Simulation summary

Task: estimate the DFT-PBE result for Ni9LaGe4 (I4/mcm, #140).
Answer: volume 13.4 Å³/atom

Task: estimate the rigid-ion Morse (force field) result for Ba2SrTi3O9 (Pm) (+1.6% biaxial strain in the (001) plane) (remark: doubtful).
Answer: volume 12.8 Å³/atom